Relaxed structures from a DFT study of RuCl4 adsorbed on Ru/Si-terminated CsCl-type RuSi(110) precovered with 4.1 I per nm²

They can include metastable forms and reference structures, such as a clean host or a free molecule. Learned potentials proposed many of the starting structures, and made any amorphous part.

A slab (Cl4I4Ru33Si32), relaxed in rev-vdW-DF2 with the first 32 atoms held:
73
Lattice="10.1525 0 0 -3.3842 9.5719 0 0 0 22.5" pbc="T T F"
Ru 0.846 1.196 6
Si 3.384 1.196 6
Ru 5.922 1.196 6
Si 8.46 1.196 6
Si 0 3.59 6
Ru 2.538 3.59 6
Si 5.076 3.59 6
Ru 7.614 3.59 6
Ru -0.846 5.982 6
Si 1.692 5.982 6
Ru 4.23 5.982 6
Si 6.768 5.982 6
Si -1.692 8.375 6
Ru 0.846 8.375 6
Si 3.384 8.375 6
Ru 5.922 8.375 6
Si 0 0 8.072
Ru 2.538 0 8.072
Si 5.076 0 8.072
Ru 7.614 0 8.072
Ru -0.846 2.393 8.072
Si 1.692 2.393 8.072
Ru 4.23 2.393 8.072
Si 6.768 2.393 8.072
Si -1.692 4.786 8.072
Ru 0.846 4.786 8.072
Si 3.384 4.786 8.072
Ru 5.922 4.786 8.072
Ru -2.538 7.179 8.072
Si 0 7.179 8.072
Ru 2.538 7.179 8.072
Si 5.076 7.179 8.072
Ru 0.844 1.216 10.112
Ru 5.951 1.165 10.119
Ru 2.546 3.569 10.073
Si 5.079 3.583 10.147
Ru 7.63 3.571 10.094
Ru -0.851 5.971 10.085
Si 1.699 5.987 10.136
Ru 4.226 5.978 10.054
Ru 0.832 8.39 10.101
Ru 5.924 8.404 10.118
Si 3.372 1.192 10.189
Si -0.012 3.572 10.188
Si 6.75 6.005 10.191
Si -1.729 8.382 10.215
Si 3.43 8.364 10.236
Si 8.475 1.17 10.253
Ru 4.245 2.429 12.128
Ru 0.889 4.807 12.098
Si 3.407 4.793 12.13
Ru 5.875 4.778 12.115
Ru 2.491 7.143 12.143
Si -0.031 7.185 12.12
Ru 2.514 0.025 12.19
Si 1.698 2.403 12.173
Si 6.786 2.444 12.158
Ru 9.286 2.422 12.229
Ru 7.601 7.119 12.166
Si 1.639 9.531 12.226
Ru 7.555 0.02 12.3
Si -1.669 4.758 12.333
Si 6.759 9.411 12.564
Si 5.08 7.19 12.701
I 2.016 5.684 14.549
Cl 6.965 0.342 14.635
I 5.399 3.477 14.555
Ru 9.206 0.015 14.704
Cl -0.572 2.336 14.661
I -1.793 6.085 14.704
I 0.083 9.571 14.756
Cl 5.155 7.28 14.959
Cl -2.813 9.303 16.341

A slab (Cl4I4Ru33Si32), relaxed in rev-vdW-DF2 with the first 32 atoms held:
73
Lattice="10.1525 0 0 -3.3842 9.5719 0 0 0 22.5" pbc="T T F"
Ru 0.846 1.196 6
Si 3.384 1.196 6
Ru 5.922 1.196 6
Si 8.46 1.196 6
Si 0 3.59 6
Ru 2.538 3.59 6
Si 5.076 3.59 6
Ru 7.614 3.59 6
Ru -0.846 5.982 6
Si 1.692 5.982 6
Ru 4.23 5.982 6
Si 6.768 5.982 6
Si -1.692 8.375 6
Ru 0.846 8.375 6
Si 3.384 8.375 6
Ru 5.922 8.375 6
Si 0 0 8.072
Ru 2.538 0 8.072
Si 5.076 0 8.072
Ru 7.614 0 8.072
Ru -0.846 2.393 8.072
Si 1.692 2.393 8.072
Ru 4.23 2.393 8.072
Si 6.768 2.393 8.072
Si -1.692 4.786 8.072
Ru 0.846 4.786 8.072
Si 3.384 4.786 8.072
Ru 5.922 4.786 8.072
Ru -2.538 7.179 8.072
Si 0 7.179 8.072
Ru 2.538 7.179 8.072
Si 5.076 7.179 8.072
Ru 0.827 1.192 10.112
Ru 5.932 1.205 10.085
Ru 2.512 3.578 10.118
Ru 7.637 3.581 10.093
Ru -0.806 5.966 10.119
Ru 4.233 5.988 10.054
Si 6.776 5.982 10.147
Ru 0.828 8.384 10.101
Si 3.383 8.367 10.136
Ru 5.945 8.375 10.073
Si 3.366 1.229 10.215
Si 8.473 1.214 10.188
Si 5.049 3.599 10.191
Si 1.719 5.943 10.236
Si -1.692 8.389 10.189
Si 0.029 3.585 10.252
Si 5.059 0.028 12.12
Ru 5.914 4.834 12.115
Ru 2.556 7.236 12.143
Si 5.077 7.155 12.129
Ru 7.587 7.153 12.127
Ru 4.225 9.525 12.098
Ru 2.506 0.015 12.189
Ru 4.282 2.426 12.166
Ru 9.272 2.402 12.229
Si 8.419 4.753 12.158
Si 0.02 7.243 12.227
Si 6.76 9.564 12.174
Si 6.803 2.38 12.331
Ru 0.807 4.835 12.3
Si 1.841 2.455 12.561
Si 3.376 4.78 12.7
I 3.776 8.169 14.549
Cl 0.307 5.284 14.634
I 6.984 5.716 14.555
I 5.511 2.057 14.704
Cl -0.701 2.154 14.66
Ru 1.364 3.279 14.701
I -0.531 8.697 14.756
Cl 3.315 4.678 14.959
Cl 2.134 1.946 16.344

A slab (Cl4I4Ru33Si32), relaxed in rev-vdW-DF2 with the first 32 atoms held:
73
Lattice="10.1525 0 0 -3.3842 9.5719 0 0 0 22.5" pbc="T T F"
Ru 0.846 1.196 6
Si 3.384 1.196 6
Ru 5.922 1.196 6
Si 8.46 1.196 6
Si 0 3.59 6
Ru 2.538 3.59 6
Si 5.076 3.59 6
Ru 7.614 3.59 6
Ru -0.846 5.982 6
Si 1.692 5.982 6
Ru 4.23 5.982 6
Si 6.768 5.982 6
Si -1.692 8.375 6
Ru 0.846 8.375 6
Si 3.384 8.375 6
Ru 5.922 8.375 6
Si 0 0 8.072
Ru 2.538 0 8.072
Si 5.076 0 8.072
Ru 7.614 0 8.072
Ru -0.846 2.393 8.072
Si 1.692 2.393 8.072
Ru 4.23 2.393 8.072
Si 6.768 2.393 8.072
Si -1.692 4.786 8.072
Ru 0.846 4.786 8.072
Si 3.384 4.786 8.072
Ru 5.922 4.786 8.072
Ru -2.538 7.179 8.072
Si 0 7.179 8.072
Ru 2.538 7.179 8.072
Si 5.076 7.179 8.072
Ru 0.848 1.197 10.122
Ru 5.92 1.193 10.096
Ru 2.546 3.592 10.096
Ru 7.608 3.58 10.072
Ru -0.866 5.955 10.092
Ru 4.23 5.985 10.122
Ru 0.849 8.38 10.082
Ru 5.923 8.383 10.096
Si 3.382 1.177 10.181
Si 8.46 1.211 10.162
Si 0.003 3.596 10.19
Si 5.09 3.594 10.162
Si 1.649 5.998 10.249
Si 6.774 5.987 10.19
Si -1.663 8.34 10.249
Si 3.367 8.368 10.181
Ru 9.268 2.417 12.107
Ru 5.958 4.758 12.107
Ru 7.613 0.025 12.166
Si 10.121 0 12.202
Si 1.714 2.402 12.194
Ru 4.254 2.4 12.166
Si 6.765 2.389 12.152
Ru 0.902 4.716 12.228
Si 3.395 4.756 12.201
Ru 2.516 7.199 12.165
Si 5.078 7.203 12.194
Ru 7.531 7.207 12.228
Si 1.666 9.535 12.201
Ru -0.82 9.558 12.166
Si -1.65 4.846 12.261
Si 0.189 7.447 12.881
Ru -0.916 5.879 14.368
I 1.223 0.923 14.545
I 3.849 6.247 14.544
Cl 7.9 3.98 14.708
Cl 0.93 4.497 14.701
Cl 7.315 7.157 14.702
I 7.554 0.288 14.841
I 4.523 2.434 14.841
Cl 0.383 7.721 15.161

A slab (Cl4I4Ru33Si32), relaxed in rev-vdW-DF2 with the first 32 atoms held:
73
Lattice="10.1525 0 0 -3.3842 9.5719 0 0 0 22.5" pbc="T T F"
Ru 0.846 1.196 6
Si 3.384 1.196 6
Ru 5.922 1.196 6
Si 8.46 1.196 6
Si 0 3.59 6
Ru 2.538 3.59 6
Si 5.076 3.59 6
Ru 7.614 3.59 6
Ru -0.846 5.982 6
Si 1.692 5.982 6
Ru 4.23 5.982 6
Si 6.768 5.982 6
Si -1.692 8.375 6
Ru 0.846 8.375 6
Si 3.384 8.375 6
Ru 5.922 8.375 6
Si 0 0 8.072
Ru 2.538 0 8.072
Si 5.076 0 8.072
Ru 7.614 0 8.072
Ru -0.846 2.393 8.072
Si 1.692 2.393 8.072
Ru 4.23 2.393 8.072
Si 6.768 2.393 8.072
Si -1.692 4.786 8.072
Ru 0.846 4.786 8.072
Si 3.384 4.786 8.072
Ru 5.922 4.786 8.072
Ru -2.538 7.179 8.072
Si 0 7.179 8.072
Ru 2.538 7.179 8.072
Si 5.076 7.179 8.072
Ru 0.856 1.211 10.065
Ru 5.954 1.192 10.102
Ru 2.545 3.6 10.065
Ru 7.598 3.614 10.097
Ru -0.861 6.011 10.102
Ru 4.223 5.972 10.108
Ru 5.901 8.345 10.089
Ru 0.874 8.368 10.096
Si 3.388 1.192 10.152
Si -0.005 3.592 10.152
Si 5.069 3.595 10.175
Si 1.7 5.978 10.175
Si 6.751 6.013 10.218
Si 3.419 8.37 10.218
Si 8.513 1.162 10.264
Si -1.742 8.413 10.264
Si 1.692 2.393 12.103
Ru 4.186 2.388 12.113
Si 6.793 2.404 12.142
Ru 0.856 4.742 12.113
Si 0.003 7.207 12.142
Ru 7.601 0.047 12.232
Ru 2.588 0.065 12.168
Ru -0.8 2.461 12.168
Ru 5.885 4.75 12.185
Si 3.364 4.757 12.209
Si 8.376 4.849 12.181
Ru 2.517 7.132 12.185
Ru -2.489 7.182 12.232
Si 1.78 9.514 12.181
Si 5.074 7.175 12.372
Si 0.388 0.549 13.324
Ru 5.91 8.359 14.194
I 4.03 0.731 14.46
I -0.656 4.043 14.46
Cl 7.504 0.266 14.591
Cl -2.251 7.164 14.591
I 5.562 4.388 14.833
I 2.283 6.706 14.832
Cl 0.828 1.171 15.354
Cl 5.549 7.848 16.424

A slab (Cl4I4Ru33Si32), relaxed in rev-vdW-DF2 with the first 32 atoms held:
73
Lattice="10.1525 0 0 -3.3842 9.5719 0 0 0 22.5" pbc="T T F"
Ru 0.846 1.196 6
Si 3.384 1.196 6
Ru 5.922 1.196 6
Si 8.46 1.196 6
Si 0 3.59 6
Ru 2.538 3.59 6
Si 5.076 3.59 6
Ru 7.614 3.59 6
Ru -0.846 5.982 6
Si 1.692 5.982 6
Ru 4.23 5.982 6
Si 6.768 5.982 6
Si -1.692 8.375 6
Ru 0.846 8.375 6
Si 3.384 8.375 6
Ru 5.922 8.375 6
Si 0 0 8.072
Ru 2.538 0 8.072
Si 5.076 0 8.072
Ru 7.614 0 8.072
Ru -0.846 2.393 8.072
Si 1.692 2.393 8.072
Ru 4.23 2.393 8.072
Si 6.768 2.393 8.072
Si -1.692 4.786 8.072
Ru 0.846 4.786 8.072
Si 3.384 4.786 8.072
Ru 5.922 4.786 8.072
Ru -2.538 7.179 8.072
Si 0 7.179 8.072
Ru 2.538 7.179 8.072
Si 5.076 7.179 8.072
Ru 0.803 1.205 10.113
Ru 5.949 1.172 10.11
Ru 2.546 3.601 10.055
Ru 7.61 3.598 10.117
Ru -0.87 5.996 10.106
Si 1.694 5.965 10.145
Ru 4.252 5.983 10.093
Ru 0.858 8.366 10.081
Ru 5.914 8.394 10.147
Si 3.357 1.222 10.157
Si 8.479 1.211 10.235
Si 0.013 3.565 10.211
Si 5.07 3.587 10.182
Si 6.767 5.995 10.217
Si -1.701 8.393 10.193
Si 3.407 8.36 10.183
Ru 2.587 0.066 12.108
Ru 4.177 2.363 12.119
Ru 0.898 4.783 12.129
Ru 2.532 7.085 12.124
Si 6.691 2.382 12.167
Ru 9.228 2.451 12.248
Si 3.399 4.698 12.211
Si -1.687 4.847 12.189
Ru 5.907 4.753 12.189
Si 5.069 7.149 12.176
Ru -2.503 7.199 12.213
Si -0.037 7.208 12.181
Si 1.783 9.463 12.163
Ru 4.233 9.552 12.244
Si 0.145 0.059 12.364
Si 1.629 2.425 12.63
I 4.128 0.637 14.474
I 1.279 6.271 14.544
Ru 9.554 0.82 14.563
Cl 8.442 2.885 14.563
Cl 4.1 9.343 14.629
I 5.118 4.696 14.828
I -2.777 7.946 14.85
Cl 1.345 2.261 14.863
Cl 9.659 0.711 16.897

A slab (Cl4I4Ru33Si32), relaxed in rev-vdW-DF2 with the first 32 atoms held:
73
Lattice="10.1525 0 0 -3.3842 9.5719 0 0 0 27.5" pbc="T T F"
Ru 0.846 1.196 6
Si 3.384 1.196 6
Ru 5.922 1.196 6
Si 8.46 1.196 6
Si 0 3.59 6
Ru 2.538 3.59 6
Si 5.076 3.59 6
Ru 7.614 3.59 6
Ru -0.846 5.982 6
Si 1.692 5.982 6
Ru 4.23 5.982 6
Si 6.768 5.982 6
Si -1.692 8.375 6
Ru 0.846 8.375 6
Si 3.384 8.375 6
Ru 5.922 8.375 6
Si 0 0 8.072
Ru 2.538 0 8.072
Si 5.076 0 8.072
Ru 7.614 0 8.072
Ru -0.846 2.393 8.072
Si 1.692 2.393 8.072
Ru 4.23 2.393 8.072
Si 6.768 2.393 8.072
Si -1.692 4.786 8.072
Ru 0.846 4.786 8.072
Si 3.384 4.786 8.072
Ru 5.922 4.786 8.072
Ru -2.538 7.179 8.072
Si 0 7.179 8.072
Ru 2.538 7.179 8.072
Si 5.076 7.179 8.072
Ru 0.842 1.199 10.116
Ru 5.922 1.196 10.113
Ru 2.54 3.589 10.113
Ru 7.615 3.59 10.114
Ru -0.849 5.985 10.112
Ru 4.231 5.981 10.113
Ru 0.842 8.377 10.111
Ru 5.919 8.379 10.116
Si 3.38 1.197 10.2
Si 8.46 1.198 10.188
Si 0.002 3.591 10.174
Si 5.075 3.59 10.174
Si 1.692 5.983 10.204
Si 6.766 5.986 10.2
Si -1.692 8.375 10.176
Si 3.383 8.373 10.173
Si 5.008 0.039 12.204
Si 10.073 0.056 12.225
Si 6.845 2.339 12.193
Ru -0.801 2.443 12.178
Si 1.755 2.352 12.195
Ru 4.254 2.452 12.177
Ru 0.824 4.733 12.175
Ru 5.874 4.744 12.179
Si 3.327 4.827 12.22
Si 8.401 4.838 12.206
Si 0.061 7.136 12.201
Si 5.135 7.133 12.196
Ru -2.481 7.214 12.18
Ru 2.58 7.22 12.174
Ru -0.859 9.507 12.179
Ru 4.198 9.514 12.176
I 5.482 3.299 14.583
I -0.29 3.723 14.612
I 3.167 8.615 14.611
I -2.1 8.662 14.59
Cl 3.114 4.977 16.343
Cl 0.187 7.002 16.504
Ru 1.805 6.107 17.714
Cl 2.944 7.786 18.575
Cl 0.914 4.654 19.103

A slab (I4Ru32Si32), relaxed in rev-vdW-DF2 with the first 32 atoms held:
68
Lattice="10.1525 0 0 -3.3842 9.5719 0 0 0 22.5" pbc="T T F"
Ru 0.846 1.196 6
Si 3.384 1.196 6
Ru 5.922 1.196 6
Si 8.46 1.196 6
Si 0 3.59 6
Ru 2.538 3.59 6
Si 5.076 3.59 6
Ru 7.614 3.59 6
Ru -0.846 5.982 6
Si 1.692 5.982 6
Ru 4.23 5.982 6
Si 6.768 5.982 6
Si -1.692 8.375 6
Ru 0.846 8.375 6
Si 3.384 8.375 6
Ru 5.922 8.375 6
Si 0 0 8.072
Ru 2.538 0 8.072
Si 5.076 0 8.072
Ru 7.614 0 8.072
Ru -0.846 2.393 8.072
Si 1.692 2.393 8.072
Ru 4.23 2.393 8.072
Si 6.768 2.393 8.072
Si -1.692 4.786 8.072
Ru 0.846 4.786 8.072
Si 3.384 4.786 8.072
Ru 5.922 4.786 8.072
Ru -2.538 7.179 8.072
Si 0 7.179 8.072
Ru 2.538 7.179 8.072
Si 5.076 7.179 8.072
Ru 0.855 1.197 10.07
Ru 5.918 1.199 10.085
Ru 2.536 3.595 10.106
Ru 7.592 3.61 10.106
Ru -0.853 5.984 10.116
Ru 4.239 5.977 10.12
Ru 0.854 8.37 10.106
Ru 5.942 8.351 10.098
Si 3.383 1.197 10.166
Si 8.467 1.192 10.169
Si -0.019 3.581 10.196
Si 5.092 3.58 10.201
Si 1.691 5.982 10.185
Si 6.771 5.983 10.225
Si -1.711 8.388 10.202
Si 3.404 8.38 10.196
Ru 7.664 0.02 12.122
Ru 2.529 0.064 12.141
Ru 4.202 2.349 12.148
Ru 9.267 2.367 12.122
Si 1.616 2.413 12.168
Si 3.418 4.743 12.19
Si -1.677 4.758 12.249
Ru 0.867 4.835 12.187
Ru 5.897 4.784 12.209
Ru 2.489 7.14 12.189
Ru -2.499 7.182 12.207
Si -0.027 7.226 12.165
Si 5.06 7.197 12.225
Si 1.777 9.546 12.204
Si 6.764 2.379 12.356
Si -0.001 0.009 12.466
I 3.7 0.975 14.59
I 1.892 5.841 14.622
I 7.211 7.941 14.837
I 6.308 4.177 14.856
